{"compound": "Hf2TiO6", "space_group": "P42/mnm", "system": "compare: mixture", "method": "RPBE against the same mixture relaxed again", "energy in RPBE above the mixture of its competing phases [meV per atom]": 36}
{"compound": "KLiSO4 (potassium lithium sulfate)", "space_group": "Pna2_1", "system": "compare: mixture", "method": "RPBE against the same mixture relaxed again", "energy in RPBE above the mixture of its competing phases [meV per atom]": -8}